DFT results

HSE06 hybrid DFT run on Ba2AgIrS4 (No. 12), 1 + 1 superlattice finished: mean density of states in a window of roughly ±0.4 eV centred on EF = 0.472 states/eV per atom
DFT (PBEsol) run on YAgSi (P63/mmc) finished: mean density of states in a window of roughly ±0.4 eV centred on EF = 0.414 states/eV per atom
r2SCAN meta-GGA run on MgCdScN (P2/m), 1 + 1 superlattice finished: mean density of states in a window of roughly ±0.4 eV centred on EF = 0.621 states/eV per atom
rMS-RPBEl run on ordered PdPbSe0.5S0.5 (No. 4), 4 + 4 superlattice finished: mean density of states in a window of roughly ±0.4 eV centred on EF = 0.290 states/eV per atom
r2SCAN+rVV10 run on CoRuCuAl2 (No. 99), 1 + 1 superlattice finished: mean density of states in a window of roughly ±0.4 eV centred on EF = 0.703 states/eV per atom
optB88-vdW run on La2AuZnGe2 (P-6m2) finished: mean density of states in a window of roughly ±0.4 eV centred on EF = 0.662 states/eV per atom
DFT (PBEsol) run on TaWAs2 (No. 14), 2 + 2 superlattice finished: mean density of states in a window of roughly ±0.4 eV centred on EF = 0.458 states/eV per atom
r2SCAN meta-GGA run on A15 niobium-tin (remark: doubtful: the average over energy may be far from the value at the Fermi level itself, and can even change the other way) finished: mean density of states in a window of roughly ±0.4 eV centred on EF = 1.105 states/eV per atom
rMS-RPBEl run on CaIrPtSiGe (No. 25), 1 + 1 superlattice finished: mean density of states in a window of roughly ±0.4 eV centred on EF = 0.349 states/eV per atom
DFT (PBEsol) run on Sc4AuCuAgCd (No. 160), 1 + 1 superlattice finished: mean density of states in a window of roughly ±0.4 eV centred on EF = 0.913 states/eV per atom
DFT-LDA run on ordered Ba0.5Ca0.5HgGe (No. 187), 2 + 2 superlattice (remark: doubtful) finished: mean density of states in a window of roughly ±0.4 eV centred on EF = 0.225 states/eV per atom
rMS-RPBEl run on rock salt vanadium carbide (No. 225) finished: mean density of states in a window of roughly ±0.4 eV centred on EF = 0.549 states/eV per atom
DFT (PBEsol) run on HfSnPb (No. 38), 1 + 1 superlattice finished: mean density of states in a window of roughly ±0.4 eV centred on EF = 0.422 states/eV per atom
OFR2 run on W (Im-3m) finished: mean density of states in a window of roughly ±0.4 eV centred on EF = 0.472 states/eV per atom
r2SCAN meta-GGA run on bct tin (No. 139) finished: mean density of states in a window of roughly ±0.4 eV centred on EF = 0.523 states/eV per atom, G_Hill = 10.88 GPa, Young's modulus (Voigt–Reuss–Hill average) = 30.47 GPa, C11 = 58.32 GPa, C12 = 42.41 GPa, C13 = 48.69 GPa [measured: Sn (I41/amd): shear modulus = 18.4 GPa (cast); Sn (tetragonal, I41/amd): Young's modulus = 49.9 GPa]
r2SCAN meta-GGA run on Nb2CoIrNi8 (No. 31), 2 + 2 superlattice finished: mean density of states in a window of roughly ±0.4 eV centred on EF = 0.802 states/eV per atom, spin polarization near EF = -23.97 %, largest local magnetic moment (spin contribution) = 1.827 μB
WC+SOC run on ordered MgPtAl0.5Ga0.5 (No. 164), 2 + 2 superlattice finished: mean density of states in a window of roughly ±0.4 eV centred on EF = 0.319 states/eV per atom
DFT-LDA run on hcp indium finished: mean density of states in a window of roughly ±0.4 eV centred on EF = 0.456 states/eV per atom
r2SCAN meta-GGA run on Ba2Pt2InSnGe4 (No. 99), 1 + 1 superlattice finished: mean density of states in a window of roughly ±0.4 eV centred on EF = 0.347 states/eV per atom
DFT (PBEsol) run on Ni2MnFe (P4/mmm), 1 + 1 superlattice (remark: not the ground state) finished: mean density of states in a window of roughly ±0.4 eV centred on EF = 1.279 states/eV per atom, spin polarization near EF = 24.98 %, G_Hill = 110.2 GPa, Young's modulus (Voigt–Reuss–Hill average) = 280.3 GPa, C11 = 271.8 GPa, C12 = 172.7 GPa
HSE06 hybrid DFT run on MoTeSeF (P2/m), 1 + 1 superlattice (remark: doubtful: the cells may differ in a second way, such as a distortion that only some of them made, so their differences needn't come from the stated change) finished: mean density of states in a window of roughly ±0.4 eV centred on EF = 0.303 states/eV per atom
HISS run on Ti2HfTaC2N2 (No. 12), 2 + 2 superlattice finished: mean density of states in a window of roughly ±0.4 eV centred on EF = 0.260 states/eV per atom
HSEsol run on FeCoC (P21212), 2 + 2 superlattice (remark: doubtful: the cell isn't fully relaxed) finished: mean density of states in a window of roughly ±0.4 eV centred on EF = 0.256 states/eV per atom, spin polarization near EF = -44.30 %, largest local magnetic moment (spin contribution) = 2.588 μB
HSE12s run on Ir2Co3Ni3 (No. 25), 1 + 1 superlattice finished: mean density of states in a window of roughly ±0.4 eV centred on EF = 0.442 states/eV per atom, spin polarization near EF = -27.98 %, largest local magnetic moment (spin contribution) = 2.392 μB